Simulation summary

1. CuZnTi4N3 (Cm), (203) surface: DFT (r2SCAN) surface energy per unit area 1.52 J m⁻²
2. tetragonal Ti₂Fe₂Os₂AlSb (P4̄m2): hybrid DFT (HSE06) calculated direct band gap 1.44 eV, calculated E_g (with SOC) 1.39 eV
3. Ni2AlSi3 (Pn-3m), (221) surface, no spin: DFT (r2SCAN) surface energy per unit area 1.61 J m⁻²
4. monoclinic Ir₃AuSn₄ (P2₁/c): DFT (r2SCAN) shear modulus of elasticity 52 GPa, E 139 GPa
5. triclinic TlMg₄Te₃₀O₆₅ (P1): DFT (r2SCAN) volume 14.8 Å^3/atom
6. monoclinic PbY₈Ta₃O₂₁(201̄) slab (C2): DFT (r2SCAN) surface energy per unit area 1.21 J m⁻²
7. Mg2SnS4 (Pnma): DFT (r2SCAN) shear modulus of elasticity 29 GPa, E 73 GPa
8. rhombohedral Zr₁₃Pd₁₁Cu₂Pb₁₃ (R3): DFT (r2SCAN) shear modulus of elasticity 51 GPa, E 134 GPa
9. monoclinic Th₄N₅H(111̄) slab (P2/m): DFT (r2SCAN) surface energy per unit area 0.99 J m⁻²
10. trigonal Ta₃Se₄Cl₄ (P3m1): a learned potential, on a structure that the potential relaxed and DFT didn't volume after relaxation with a machine-learning interatomic potential instead of DFT 23.16 Å^3/atom, formation energy from a machine-learning potential on its own relaxed structure without DFT relaxation -1.105 eV/atom, MLP-predicted formation energy with respect to competing phases for a structure relaxed by the MLP only, without DFT 105 meV per atom
11. trigonal Mg₃Zr₉O₂(0001) slab (P321): DFT (r2SCAN) surface energy per unit area 1.28 J m⁻²
12. Sr3GdSn12O15N (P3): DFT (r2SCAN) volumetric mass density 5.86 g/cc, E_compound − E_competing phases 125 meV per atom, energy of cohesion 4.74 eV/atom
13. tetragonal Li₄Al₂SbTe₂I₃ (P4̄m2): r2SCAN+rVV10 volumetric mass density 3.81 g/cc, E_compound − E_competing phases 13 meV per atom, energy of cohesion 3.16 eV/atom
14. rhombohedral Co₂MnN₃ (R3m): DFT (r2SCAN) shear modulus of elasticity 91 GPa, E 241 GPa
15. orthorhombic La₂Zn₂O₅ (Pnma): DFT (r2SCAN) bulk modulus B_0 124 GPa
16. tetragonal Li₅AgAs₂ (I4̄2d): r2SCAN+rVV10 enthalpy of formation -0.65 eV/atom